Mg$_{4}$Pt$_{2}$Ag (space group R$\bar{3}$m, no. 166), biaxially strained by -2.4% in the (0001) plane / HSE / density of states N(E) averaged over approximately E$_{F}$ ± 0.2 eV 0.279 states/eV per atom
AgPtB (space group P-3m1), -2% uniaxial strain along [11-20] / HSE (remark: doubtful: the cells may differ in a second way, such as a distortion that only some of them made, so their differences needn't come from the stated change) / density of states N(E) averaged over approximately E$_{F}$ ± 0.4 eV 0.302 states/eV per atom
Ru$_{3}$Ni (space group Cmmm, no. 65), cell parameters taken from Fe$_{3}$Ni / r²SCAN / density of states N(E) averaged over approximately E$_{F}$ ± 0.2 eV 1.523 states/eV per atom / Fermi-surface average of v$_{F}$ 2.932 10⁵ m/s
C$_{12}$H$_{18}$Cd$_{2}$Cl$_{4}$N$_{6}$Se$_{2}$ (space group P$\bar{1}$, no. 2) / r2SCAN+D4 (remark: doubtful) / electron effective mass m* 3.07 mₑ